Crystal  System  Theory  Remark  Result
amorphous Si$_3$N$_4$ with surface densities of 4.3 NH$_2$ and 4.3 NH per nm²  reaction [C11H19O2]* + Ru(EtCp)2 → EtCp* + [C11H19O2]Ru(EtCp) (Ru(EtCp)2 = bis(ethylcyclopentadienyl)ruthenium) at a full inhibitor layer of 2,2,6,6-tetramethyl-3,5-heptanedione (enol) (bound by Hthd + NH2* → C11H19O2* + NH3; 1.7 per nm²), 1.16 nm² surface unit cell, gas-phase pressure of 10 Pa  transition-state theory on HSE06-D3(BJ)//r2SCAN+rVV10  not checked against measurements; from a constrained structure, not a true saddle; its edge-sharing tetrahedra may be unusually reactive; one patch of a glass that a learned potential made; the final products' energy is unknown; the slab has a lower form; with estimated vibrations  log10 of the net rate per site in s⁻¹, ignoring competing reactions (150 °C) -122.4; log10 of the net rate per site in s⁻¹, ignoring competing reactions (250 °C) -99.3; log10 of the net rate per site in s⁻¹, ignoring competing reactions (350 °C) -83.6
OH-terminated amorphous SiO$_2$ (4.1 OH nm⁻²)  reaction [C4H9O3P]H* + MoCl5 → [C4H9O3P]MoCl4* + HCl at a full inhibitor layer of butylphosphonic acid (bound by BuPO3H2 + OH* → PC4H10O3* + H2O; 3.4 per nm²), less one molecule per cell,, 1.45 nm² surface unit cell, gas-phase pressure of 10 Pa  transition-state theory on r2SCAN+rVV10  not checked against measurements; a chelated product may be lower; no saddle was found; one patch of a glass that a learned potential made; the products lie above the transition state; the slab has a lower form; with estimated vibrations  log10 of the net rate per site in s⁻¹, ignoring competing reactions (250 °C) 1.3; log10 of the net rate per site in s⁻¹, ignoring competing reactions (400 °C) 3.1; log10 of the net rate per site in s⁻¹, ignoring competing reactions (550 °C) 3.0
clean Ru(0001) surface  reaction HfCp2Cl2 → Hf(C5H5)2Cl* + Cl* (HfCp2Cl2 = dichlorobis(cyclopentadienyl)hafnium) at a full inhibitor layer of bis(dimethylamino)dimethylsilane (bound by SiMe2(NMe2)2 → SiC6H17N2* + ½ H2; 1.9 per nm²), less one molecule per cell,, 1.57 nm² surface unit cell, gas-phase pressure of 10 Pa  transition-state theory on optB88-vdW//r2SCAN+rVV10  not checked against measurements; from a constrained structure, not a true saddle; the product can fall back, so it assumes a further step that takes 1 s; with estimated vibrations  log10 of the net rate per site in s⁻¹, ignoring competing reactions (150 °C) -8.1; log10 of the net rate per site in s⁻¹, ignoring competing reactions (250 °C) -8.3; log10 of the net rate per site in s⁻¹, ignoring competing reactions (350 °C) -9.3
AlN(0001) with 3/4 ML NH$_2$ and 1/4 ML NH$_3$ on the top-layer Al atoms  reaction N-H* + Ru(dmbd)(CO)3 → N-Ru(CO)3(dmbd·H)* (Ru(dmbd)(CO)3 = tricarbonyl(2,3-dimethylbutadiene)ruthenium), 1.00 nm² surface unit cell, gas-phase pressure of 10 Pa  transition-state theory on ωB97M-V//r2SCAN+rVV10  r2SCAN+rVV10 missed its lab check on sticking probabilities; includes a surface proton's move; the polar slab has an unscreened field; the product can fall back, so it assumes a further step that takes 1 s; with estimated vibrations  log10 of the net rate per site in s⁻¹, ignoring competing reactions (150 °C) -33.7; log10 of the net rate per site in s⁻¹, ignoring competing reactions (250 °C) -29.8; log10 of the net rate per site in s⁻¹, ignoring competing reactions (350 °C) -27.0; log10 of the net rate per site in s⁻¹, ignoring competing reactions (450 °C) -25.1
bare TiN(100)  reaction [C2H5O]* + Ru(PhEt)(Et-chd) → [C2H5O]Ru(PhEt)* + Et-chd (Ru(PhEt)(Et-chd) = (1-ethyl-1,4-cyclohexadiene)(ethylbenzene)ruthenium) at a full inhibitor layer of ethanol (bound by EtOH → C2H5O* + ½ H2; 6.7 per nm²), 1.78 nm² cell, gas at 10 Pa  transition-state theory on r2SCAN+rVV10  not checked against measurements; from a constrained structure, not a true saddle; its electronic state is in doubt; the final products' energy is unknown; with estimated vibrations  log10 of the net rate per site in s⁻¹, ignoring competing reactions (150 °C) -64.5; log10 of the net rate per site in s⁻¹, ignoring competing reactions (250 °C) -52.4; log10 of the net rate per site in s⁻¹, ignoring competing reactions (350 °C) -44.2
Si(100)-(2×1), with one Cl on each dimer atom  reaction SiH3Cl → SiH3* + Cl* (opening one of the surface's Si-Si bonds), 1.18 nm² cell, gas at 10 Pa  transition-state theory on HSE06-D3(BJ)//r2SCAN+rVV10  r2SCAN+rVV10 missed its lab check on sticking probabilities; the product can fall back, so it assumes a further step that takes 1 s; with estimated vibrations  log10 of the net rate per site in s⁻¹, ignoring competing reactions (150 °C) -31.6; log10 of the net rate per site in s⁻¹, ignoring competing reactions (250 °C) -27.7; log10 of the net rate per site in s⁻¹, ignoring competing reactions (350 °C) -25.3; log10 of the net rate per site in s⁻¹, ignoring competing reactions (450 °C) -23.6
bare Mo(110)  reaction MoO2Br2 → MoO2Br* + Br* at a full inhibitor layer of bis(dimethylamino)dimethylsilane (bound by SiMe2(NMe2)2 → SiC6H17N2* + ½ H2; 2.0 per nm²), less one molecule per cell,, 1.54 nm² cell, gas at 10 Pa  transition-state theory on optB88-vdW//r2SCAN+rVV10  not checked against measurements; an unconfirmed saddle; other bonds change too; the product can fall back, so it assumes a further step that takes 1 s; with estimated vibrations  log10 of the net rate per site in s⁻¹, ignoring competing reactions (250 °C) 1.1; log10 of the net rate per site in s⁻¹, ignoring competing reactions (400 °C) 0.8; log10 of the net rate per site in s⁻¹, ignoring competing reactions (550 °C) 0.7
OH-terminated amorphous Al$_2$O$_3$ (7.2 OH nm⁻²)  reaction O-H* + RuCpEt(CO)2 → O-Ru(C5H5)(CO)2* + C2H6 (RuCpEt(CO)2 = dicarbonyl(cyclopentadienyl)(ethyl)ruthenium), 1.11 nm² surface unit cell, gas-phase pressure of 10 Pa  transition-state theory on r2SCAN+rVV10  this method missed its lab check on sticking probabilities; includes a surface proton's move; one patch of a glass that a learned potential made; the saddle may be that of another motion; the slab has a lower form; with estimated vibrations  log10 of the net rate per site in s⁻¹, ignoring competing reactions (150 °C) -11.5; log10 of the net rate per site in s⁻¹, ignoring competing reactions (250 °C) -9.7; log10 of the net rate per site in s⁻¹, ignoring competing reactions (350 °C) -8.4; log10 of the net rate per site in s⁻¹, ignoring competing reactions (450 °C) -7.5
hydroxylated monoclinic ZrO$_2$($\bar{1}$11) facet bearing 4.5 bridging OH groups per square nanometer  reaction Hf(NEtMe)4 → Hf(NEtMe)3* + NEtMe* (with further changes of bonds; Hf(NEtMe)4 = tetrakis(ethylmethylamido)hafnium), 1.33 nm² surface unit cell, gas-phase pressure of 10 Pa  transition-state theory on r2SCAN+rVV10  this method missed its lab check on sticking probabilities; a higher saddle may lie on the way; an upper limit; includes a rearrangement of the surface; no saddle was found; other bonds change too  log10 of the net rate per site in s⁻¹, ignoring competing reactions (150 °C) 4.1; log10 of the net rate per site in s⁻¹, ignoring competing reactions (250 °C) 4.1; log10 of the net rate per site in s⁻¹, ignoring competing reactions (350 °C) 4.0; log10 of the net rate per site in s⁻¹, ignoring competing reactions (450 °C) 4.0
clean W(110) surface  reaction Mo(PhEt)2 → C16H19Mo* + H* (by C-H scission; Mo(PhEt)2 = bis(ethylbenzene)molybdenum) at a full inhibitor layer of butanethiol (bound by BuSH → C4H9* + S* + ½ H2; 2.7 per nm²), less one molecule per cell,, 1.48 nm² surface unit cell, gas-phase pressure of 10 Pa  transition-state theory on rev-vdW-DF2//r2SCAN+rVV10  not checked against measurements; a structure isn't fully relaxed; assumes that the H is carried off; with estimated vibrations  log10 of the net rate per site in s⁻¹, ignoring competing reactions (150 °C) 4.2; log10 of the net rate per site in s⁻¹, ignoring competing reactions (250 °C) 4.1; log10 of the net rate per site in s⁻¹, ignoring competing reactions (350 °C) 4.0
bare Cu(111)  reaction Hf(OtBu)4 → Hf(OtBu)3* + OtBu* (Hf(OtBu)4 = tetrakis(tert-butoxo)hafnium) at a full inhibitor layer of butylphosphonic acid (bound by BuPO3H2 → PC4H10O3* + ½ H2; 5.4 per nm²), 1.48 nm² cell, gas at 10 Pa  transition-state theory on r2SCAN+rVV10  not checked against measurements; a structure isn't fully relaxed; a surface atom is drawn up, over an unknown barrier; from a constrained structure, not a true saddle; its electronic state is in doubt; the final products' energy is unknown; with estimated vibrations  log10 of the net rate per site in s⁻¹, ignoring competing reactions (150 °C) -50.9; log10 of the net rate per site in s⁻¹, ignoring competing reactions (250 °C) -42.0; log10 of the net rate per site in s⁻¹, ignoring competing reactions (350 °C) -36.0
OH-terminated amorphous InGaZnO$_4$ (6.9 OH nm⁻²)  reaction Ru(EtCp)2 → Ru(EtCp)* + EtCp* (Ru(EtCp)2 = bis(ethylcyclopentadienyl)ruthenium), 1.16 nm² surface unit cell, gas-phase pressure of 10 Pa  transition-state theory on rev-vdW-DF2//r2SCAN+rVV10  this method missed its lab check on sticking probabilities; crowded by its periodic images; one patch of a glass that a learned potential made; the product can fall back, so it assumes a further step that takes 1 s; the saddle covers only part of the step; the slab has a lower form; with estimated vibrations  log10 of the net rate per site in s⁻¹, ignoring competing reactions (150 °C) -25.0; log10 of the net rate per site in s⁻¹, ignoring competing reactions (250 °C) -23.1; log10 of the net rate per site in s⁻¹, ignoring competing reactions (350 °C) -21.7; log10 of the net rate per site in s⁻¹, ignoring competing reactions (450 °C) -20.8